XeF2 on an unsupported h-BN monolayer, coverage 0.74 per nm², reacted: split into Xe (unbound) and 2 × F (on B), 2 Xe-F bonds opened
functional: r2SCAN+rVV10
remark: not checked against measurements; other products may be lower
reaction energy for chemisorption from the gas, with reaction at the surface (negative = exothermic): -0.52 eV

Hg (space group No. 166), r2SCAN lattice parameters and atomic positions
functional: DFT (r2SCAN)
remark: the lattice has imaginary phonons at 295 K in one or more functionals
specific Sharvin conductance, (0001) plane: 0.687 ×10¹⁵ S/m²
specific Sharvin conductance, (10-10) plane: 0.557 ×10¹⁵ S/m²
specific Sharvin conductance, (11-20) plane: 0.542 ×10¹⁵ S/m²
specific Sharvin conductance, (10-11) plane: 0.584 ×10¹⁵ S/m²

a-Al2O3 with a surface OH coverage of 7.2 per nm², reaction O-H* + Ti(NMe2)4 → O-Ti(NMe2)3* + HNMe2 (Ti(NMe2)4 = tetrakis(dimethylamido)titanium), surface cell area 1.11 nm²
functional: ωB97M-V//r2SCAN+rVV10
remark: not checked against measurements; one patch of a glass that a learned potential made; other bonds change too; the gaseous product is hardly bound there; the slab has a lower form
energy change of reaction from isolated reactants to adsorbed products: -1.55 eV

tetragonal (P42/nmc) HfO2 with Yb on 18.8% of the cation sites and compensating vacancies on 4.69% of the O sites, stress-free, one quasi-random Hf26Yb6O61 cell
functional: DFT (r2SCAN)
remark: the same calculation in r2SCAN+rVV10 missed its lab check; the tetragonal cell is distorted, and is tetragonal only on average; nearer to cubic than to tetragonal
mean static dielectric constant at fixed strain: 28.5
smallest principal static relative permittivity, strain-clamped: 23.8
median principal value of the static relative permittivity tensor, constant strain: 28.8
greatest principal value of the static relative permittivity tensor at zero strain change: 33.0

bare WZ ZnO (10-10) surface, etch step CHF3(g) → CHF2 (on 1 O) + F (on 2 Zn) (CHF3 breaking its C-F bond), cell area 1.34 nm²
functional: r2SCAN+rVV10
outward supercell dipole with surface-bound products minus that of the starting surface: -0.16 e Å

monoclinic ZrO2 (space group P21/c), Si on Zr's site, charge +1, spin 1/2, about C1 symmetry, nucleus: Si with 4 O at 1.62 to 1.70 Å, part of the defect, 3.35 Å from the atom with the most spin
functional: hybrid DFT (HSE06)
spin-up minus spin-down electron count in the atom's Voronoi cell: -0.001 electrons

InGaZnO4 (space group P2/m), interstitial F, Ga and Zn ordered in rows, charge 0, spin 1/2, about Cs symmetry, nucleus: Ga with 5 O at 1.94 to 2.11 Å and 1 F at 2.03 Å, 4.26 Å from the atom with the most spin
functional: hybrid DFT (HSE06)
remark: the isotropic part lacks core polarization
Fermi contact term for ⁶⁹Ga: -7.77 MHz
dipolar hyperfine coupling T(⁶⁹Ga) (A∥ = A_iso + 2T): 0.44 MHz

c-Si, pair made of a Co interstitial and an Al substitutional (Co(i)–Al(Si)), charge 0, spin 1, about C3v symmetry, nucleus: Si with 4 Si at 2.36 to 2.39 Å and 1 Co at 2.77 Å, 2.77 Å from the atom with the most spin, mean of 3 alike
functional: PBEsol on HSE06 geometries
remark: the isotropic part lacks core polarization
A_iso(²⁹Si): -9.57 MHz
anisotropic ²⁹Si hyperfine constant b (A∥ = a + 2b): -1.28 MHz

gas-phase electron-impact dissociative ionization Nb(NH2)5 + e⁻ → NH2⁺ + Nb(NH2)4 + 2e⁻
functional: B2GP-PLYP-D3(BJ)//ωB97X-D3(BJ)
remark: not checked against measurements
0 K thermochemical limit for the reaction: 13.92 eV

Ru(0001) (clean surface), reaction [C6H17N2Si]* + CoCp(CO)2 → [C6H17N2Si]Co(C5H5)(CO)* + CO (CoCp(CO)2 = dicarbonyl(cyclopentadienyl)cobalt) at a full inhibitor layer of bis(dimethylamino)dimethylsilane (bound by SiMe2(NMe2)2 → SiC6H17N2* + ½ H2; 1.9 per nm²), surface cell area 1.57 nm²
functional: r2SCAN+rVV10
remark: not checked against measurements; its electronic state is in doubt
ETS relative to the separated reactants: 1.31 eV
activation barrier relative to the adsorbed state: 1.85 eV

vacancy-compensated Zn-doped Pca2₁ Hf0.5Zr0.5O2, Zn on 3.12% of cation sites and vacancies on 1.56% of O sites, (111) film, -2% biaxial strain, one Zr16Hf15ZnO63 SQS
functional: DFT (r2SCAN)
remark: not checked against measurements
mean static dielectric constant at fixed strain: 22.8
ε⊥ (static, normal to the film plane, fixed strain): 24.2
mean electronic dielectric constant: 4.84
εa at fixed strain (static, long axis): 19.5
static relative permittivity εr along the b axis at constant strain: 23.7
static dielectric constant along the polar c axis at fixed strain: 25.1

Cl in place of one N atom 2.1 Å below the TiN(100) surface
functional: BEEF-vdW on rescaled rev-vdW-DF2 geometries
remark: the same calculation in rev-vdW-DF2 missed its lab check on pure metals
substitution energy (Cl taken from gaseous HCl minus ½ H2, N returned to gaseous NH3 minus 3/2 H2): 4.94 eV
energy of the impurity at this site relative to the same kind of site 4.3 Å deep (negative means more stable here): 0.58 eV